## tetragonal La₂Rh₂Cd (#127)
DFT-PBEsol results
cell parameter a: 7.592 Å
length of lattice vector c: 3.884 Å
D_calc: 8.842 g cm⁻³
⟨dNN⟩: 2.881 Å
shortest nearest-neighbor distance: 2.864 Å

## GaAs (P3m1), P substituting for As, 1 in 18
PBE+D3(BJ) results
remark: doubtful: it includes the strain energy of another functional's geometry
substitution energy: -0.12 eV

## CaLi2 (I4/mmm)
DFT-PBEsol results
computed energy band gap: 0.00 eV

## monoclinic InSe (C2/m), sheet, 3 layers
PET-MAD-S 1.6+D3(BJ) (machine-learned potential) results
cleavage energy: 0.44 J m-2

## AlP, 2D form
DFT-PBEsol results
electron affinity: 3.14 eV

## triclinic ordered Zn₀.₅Cd₂.₅WN₄ (#1)
DFT (LDA) results
computed energy band gap: 1.36 eV

## WSnS4 (Imma)
PET-OMAD-S (machine-learned potential) results
cell volume per atom: 22.2 Å³/atom

## monoclinic ordered WS₁.₇₅Se₀.₂₅ (#8), neutral tungsten self-interstitial (Wᵢ), 24-atom cell
DFT (LDA) results
net μ_spin per cell: 0.009 Bohr magnetons
largest on-site spin moment: 0.001 Bohr magnetons

## (010)-oriented monoclinic MgSn₂O₃ surface (#11), 8.0 Å film
DFT-PBE results
⟨dNN⟩: 2.069 Å
height difference between the highest and lowest nuclei in the film: 6.110 Å
shortest nearest-neighbor distance: 1.941 Å

## CuPt-ordered Ga₀.₅Al₀.₅As
MS2 results
remark: doubtful: it includes the strain energy of another functional's geometry
enthalpy of formation: -0.46 eV atom⁻¹

## (101̄0)-oriented trigonal Sn₃SeTe₂ surface (#164), 15.1 Å film
LAK results
E_vac − E_VBM: 4.09 eV

## tetragonal ordered PbTe₀.₅S₀.₅ (#123)
DFT-PBE results
θD from elastic constants: 193.7 K

## GaAlNP (P3m1), (11-20) surface, 5.3 Å film
DFT-HSE06 results
computed energy band gap: 1.99 eV

## YTaMo3W (R3m)
DFT-r2SCAN results
remark: doubtful: it includes the strain energy of another functional's geometry
mixing enthalpy with respect to F4̄3m YTaW₄ and F4̄3m YTaMo₄: 3.375 meV per atom

## HfSn₂S₅Se, phosphorus atom occupying a sulfur lattice site (PS) (site 3 of 5) in a sheet, 10% P
DFT-r2SCAN results
remark: doubtful
net μ_spin per cell: 0.333 Bohr magnetons
largest on-site spin moment: 0.081 Bohr magnetons

## (110)-oriented cubic Li₂MgTl surface (#225), 9.4 Å film
DFT-PBEsol results
DOS within ~0.2 eV of EF: 0.417 states/eV per atom